SnHgSe [Cmme, no. 67] | r2SCAN+rVV10 | modulus of elasticity in shear: 11 GPa | Young modulus: 30 GPa
ZnBaOS [Cmcm, no. 63] | r2SCAN+rVV10 | modulus of elasticity in shear: 41 GPa | Young modulus: 103 GPa
matlockite-type BaClF | r2SCAN | modulus of elasticity in shear: 21 GPa | Young modulus: 54 GPa
La3Ba2Si3O12F [P6_3/m, no. 176] | r2SCAN | modulus of elasticity in shear: 49 GPa | Young modulus: 128 GPa